## clean Ru(0001), surface Ru atom (bonded to 9 Ru, and to Ti of the adsorbate; level with the adsorbate-free surface's top heavy atom; one of 2 alike) beside the adsorbed product of the step TiCl3* → TiCl2* + Cl* (earlier: TiCl4 dissociates at its bond to Cl), coverage 0.99 per nm²
r2SCAN+rVV10 results
remark: the product may have lower forms
shortest bond length Ru-Ru: 2.57 Å
longest bond length Ru-Ru: 2.85 Å
bond length Ru-Ti (to the adsorbate): 2.36 Å